First-principles data

Crystal  Space group  System  Functional  Remark  Result
RuCl4/NH3 thermal ALD process for Ru on Ru(0001)  -  doses: 10 Pa for 2 s then 100 Pa for 10 s, with 5 s purges  a mean-field microkinetic model on r2SCAN+rVV10//rev-vdW-DF2 (worse than guessing on published processes)  this model missed its lab check; the precursor may be bound too weakly, as this method favours another spin; unlimited, CVD-like growth from an endless supply of gas; the outcome rests on a by-product's vapour pressure, which is very unsure  net Ru deposition per ALD cycle at 400 °C 2.3 atoms/nm²
methylated amorphous SiO2 with 2.8 Si-CH3/nm² and 1.4 OH/nm² (model of SiOCH)  -  reaction O-[C4H12NSi]* + Ru(acac)3 → O-Ru(acac)2* + [C4H12NSi]acac (Ru(acac)3 = tris(acetylacetonato)ruthenium) at a full inhibitor layer of bis(dimethylamino)dimethylsilane (bound by SiMe2(NMe2)2 + H* → SiC4H12N* + C2H7N; 0.7 per nm²), supercell area 1.45 nm², p_gas = 10 Pa  transition-state theory on optB88-vdW//r2SCAN+rVV10  not checked against measurements; a higher saddle may lie on the way; crowded by its periodic images; one patch of a glass that a learned potential made; the slab may have a lower form; with estimated vibrations  log10[k(250 °C)/s⁻¹] for the adsorbed precursor state reacting -25.0
a free-standing (011) film of 6 cation layers cut from polar orthorhombic (Pca21) HfO2  -  polar axis c, 1×2 cell, with 1 × (O²⁻ added on the positive face and O²⁻ taken off on the negative face) per 74 Å² cell  r2SCAN+rVV10  not checked against measurements  average Bader charge per cation in cation layer 1 from the P+ surface 2.58 e; average Bader charge per cation in cation layer 2 from the P+ surface 2.65 e; average Bader charge per cation in cation layer 3 from the P+ surface 2.66 e; average Bader charge per cation in cation layer 4 from the P+ surface 2.66 e; average Bader charge per cation in cation layer 5 from the P+ surface 2.65 e; average Bader charge per cation in cation layer 6 from the P+ surface 2.59 e
Mo(110) (clean surface)  -  reaction MoO2Cl2 → MoO2Cl* + Cl* at a full inhibitor layer of diethyl sulfide (bound by Et2S → C2H5S* + C2H5*; 2.6 per nm²), less one molecule per cell,, supercell area 1.54 nm², p_gas = 10 Pa  transition-state theory on optB88-vdW//r2SCAN+rVV10  not checked against measurements; an upper limit; the reference layer relaxed to a lower form; with estimated vibrations  log10(r_net / s⁻¹) per site at 250 °C, competing reactions neglected 4.2; log10(r_net / s⁻¹) per site at 400 °C, competing reactions neglected 4.2; log10(r_net / s⁻¹) per site at 550 °C, competing reactions neglected 4.1
amorphous InGaZnO4 generated with a cooling rate of 270 K/ps  -  Ga atom (with a share of the trapped electrons; neighbours O at 1.90, 1.95 and 1.97 Å; nearest metal In at 2.76 Å; 1.08 Å from the defect) at an O vacancy (charge 0; the missing O was bonded to 2 In and 1 Ga; nearest metals Ga at 1.1 Å, In at 2.0 Å, In at 3.0 Å, Zn at 3.2 Å and In at 3.6 Å)  r2SCAN  such values missed their lab check; a learned potential made the glass; includes a lasting rearrangement of the glass  C_Q(⁷¹Ga) -23.0 MHz; asymmetry η_Q of the quadrupole coupling tensor 0.55
α-Al2O3  R-3c  substitutional Cr impurity at the Al site (CrAl), charge-neutral, N↑ − N↓ = 3  HSE06  -  Cr self-force constant along the softest principal axis 28.3 eV/Å²; on-site IFC of Cr (intermediate axis) 30.5 eV/Å²; largest eigenvalue of the on-site force-constant matrix of Cr 30.5 eV/Å²
Sc substituting for Al at the coincidence interface of Al3Sc(111) with Ru(0001)  -  one antisite atom per 0.87 nm², matched at 3:13 surface cells, rotated by 16.1°, Ru strained by 2.7% and 2.7%  PBEsol  not checked against measurements; an idealized interface, with no sites tried inside the Ru  energy change on moving the solute from a substitutional site in bulk Al3Sc to the most stable segregation site -0.52 eV
second intermediate in the aqueous cleavage of the Si-O bond of Si(CH3)(OH)2-OSiH3 (a cluster model of a low-k organosilicate) by H2F3⁻  -  3 further explicit waters, etchant at 1 mol/L, associative path; at this point: adduct  B3LYP-D4/C-PCM  -  length of the Si–O bond to the leaving group 1.674 Å; Si-F bond length (entering group) 1.748 Å; angle between the newly formed bond and the leaving-group bond 91 °
*Ti(NH2)I4 → *Ti(NH2)I3 + *I on the N/Ti-terminated TiN(100) facet  -  -  rev-vdW-DF2  this method puts whole depositions too far uphill  ΔE of reaction with adsorbates at infinite separation -1.08 eV
magnesium-doped Hf0.5Zr0.5O2 in the polar Pca2_1 phase, Mg on 3.12% of cation sites with compensating V_O on 1.56% of O sites  -  (111) layer under equibiaxial strain of +3%, one Zr16Hf15MgO63 special quasi-random cell, domain-wall-free switching with interchange of spacer and polar sublayers  HSE06 on r2SCAN+rVV10 geometries  not checked against measurements; may be too low, as this method's own top may lie elsewhere; another path to the same state is lower  switching barrier E_b 15.8 meV per formula unit
perovskite CaHfO3  -  (111) film at +2% biaxial strain, space group P21/c  LDA  not checked against measurements  strain energy relative to the unstrained cell 35.1 meV per formula unit; ½(σ_11 + σ_22) in the film plane (positive when tensile) 4.4 GPa
barium-doped tetragonal ZrO2 (space group P42/nmc) with Ba on 6.25% of its cation sites and compensating vacancies on 3.12% of its O sites  -  +2% biaxial strain relative to the polar phase's (111) plane, lowest-energy orientation for this phase, one Zr30Ba2O62 SQS cell  PBEsol  not checked against measurements; the tetragonal cell is distorted, and is tetragonal only on average  tr(ε_∞)/3 5.45
isolated neutral Y–Os atom pair  -  lowest electronic state found, relative to the separated-atom limit  scalar-relativistic CCSD(T)  not checked against measurements; lacks spin-orbit coupling, which matters here  interatomic potential at 1.1 Å 137.1 eV; interatomic potential at 1.2 Å 83.06 eV; interatomic potential at 1.3 Å 49.40 eV; interatomic potential at 1.4 Å 28.26 eV; interatomic potential at 1.5 Å 15.04 eV; interatomic potential at 1.6 Å 6.946 eV
diamond cubic Si  Fd-3m  interstitial Mn, charge +2, spin 5/2, about Td symmetry, nucleus: Mn with 10 Si at 2.48 to 2.77 Å, part of the defect and with the most spin  DD-PBE0 on HSE06 geometries  not checked against measurements  e²Qq/h (⁵⁵Mn) 0.00 MHz
AlN  P63mc  B4 phase, under constant hydrostatic compression at 4 GPa  r2SCAN  -  lattice constant a 3.087 Å; lattice parameter c 4.942 Å
substitutional In on the B site (In_B) in freestanding monolayer h-BN  -  -  dielectric-dependent range-separated hybrid r2SCAN  such values missed their lab check  transition level ε(0/−1) measured from the VBM 4.23 eV; charge-state transition energy E(0/-1) on the absolute vacuum scale -3.62 eV